compound	method	remark	result
asymmetric 52.2° grain boundary (5 -11 3)/(-5 -9 7) (Σ31) in fcc Cu	RPBE	not checked against measurements	γ_GB 0.64 J/m2
the Σ3 (33-2)/(-1 -1 14)[1-10] asymmetric tilt grain boundary in bcc Ta	RPBE	the same calculation in r2SCAN missed its lab check	γ_GB 0.748 J/m2
the Σ9 (552)/(-1-12)[1-10] asymmetric tilt grain boundary in fcc Al	DFT-r2SCAN	this method missed its lab check	γ_GB 0.601 J/m2; excess volume per unit area 0.39 Å
Σ19 (532)[-111] symmetric tilt grain boundary in diamond-cubic Ge	DFT-r2SCAN	not checked against measurements; a lower structure may exist; may depend on the cell's size	γ_GB 0.744 J/m2; excess volume per unit area 0.23 Å
(11-21)[1-100] symmetric tilt grain boundary in hcp Ti	RPBE	the same calculation in r2SCAN missed its lab check; a lower structure may exist; may depend on the cell's size	γ_GB 0.292 J/m2
(10-12)[1-210] symmetric tilt grain boundary in hcp Hf	DFT-PBEsol	the same calculation in r2SCAN missed its lab check	γ_GB 0.409 J/m2
Σ19 (116)[1-10] symmetric tilt grain boundary in rock-salt TiN	RPBE	not checked against measurements	γ_GB 1.964 J/m2
Σ9 (114)[1-10] symmetric tilt grain boundary in bcc V	DFT-r2SCAN	this method missed its lab check	γ_GB 1.226 J/m2; excess volume per unit area 0.21 Å
asymmetric 27.8° grain boundary (2 -8 7)/(-10 4 1) (Σ13) in fluorite PtAl2	DFT-PBEsol	not checked against measurements; may depend on the cell's size	γ_GB 0.82 J/m2
[1-10]-tilt symmetric (111) grain boundary in WSi2 (C11b structure)	DFT-r2SCAN	not checked against measurements	γ_GB 2.053 J/m2; excess volume per unit area 0.29 Å
(001) twin boundary in monoclinic HfO2	DFT-HSE06	not checked against measurements; may depend on the cell's size	γ_GB 0.516 J/m2
Σ3 (441)/(225) [1-10] asymmetric tilt GB in bcc W	DFT-PBEsol	the same calculation in r2SCAN missed its lab check	γ_GB 2.247 J/m2
Σ15 (5-12)[11-2] symmetric tilt grain boundary in fcc Au	DFT-PBEsol	the same calculation in r2SCAN missed its lab check	γ_GB 0.558 J/m2
the Σ83 (735)[11-2] symmetric tilt grain boundary in bcc Mo	RPBE	the same calculation in r2SCAN missed its lab check	γ_GB 1.883 J/m2
symmetric Σ51 (551) [1-10] tilt boundary in fcc iridium	RPBE	the same calculation in r2SCAN missed its lab check	γ_GB 1.362 J/m2
Σ5 (210)[001] symmetric tilt grain boundary in rutile SnO2	DFT-HSE06	not checked against measurements; may depend on the cell's size	γ_GB 1.447 J/m2
Σ21 (541)[-111] symmetric tilt grain boundary in bcc Nb	DFT-r2SCAN	this method missed its lab check	γ_GB 0.91 J/m2; excess volume per unit area 0.09 Å
31° asymmetric boundary joining the (-5 -3 4) and (-3 2 1) faces of two theta-CuAl2 grains	DFT-PBEsol	not checked against measurements	γ_GB 0.51 J/m2
Σ3 asymmetric tilt grain boundary with (44-5) and (-2-27) boundary planes about the [1-10] axis in CsCl-type NiAl	DFT-r2SCAN	not checked against measurements	γ_GB 0.575 J/m2; excess volume per unit area 0.14 Å
Σ51 (551)[1-10] symmetric tilt grain boundary in CsCl-type RuAl	DFT-PBEsol	not checked against measurements; may depend on the cell's size	γ_GB 1.659 J/m2
Σ3 (110)/(114)[1-10] asymmetric tilt grain boundary in L12 Al3Sc	DFT-PBEsol	not checked against measurements; a lower structure may exist	γ_GB 0.642 J/m2
the (11-24)[1-100] symmetric tilt grain boundary in hcp Os	DFT-PBEsol	the same calculation in r2SCAN missed its lab check	γ_GB 2.555 J/m2
the (30-32) twin boundary in WC-type WC	DFT-PBEsol	not checked against measurements	γ_GB 3.470 J/m2
(33-61) boundary between twin-related grains of WC-type TaN	DFT-r2SCAN	not checked against measurements	γ_GB 2.875 J/m2; excess volume per unit area 0.58 Å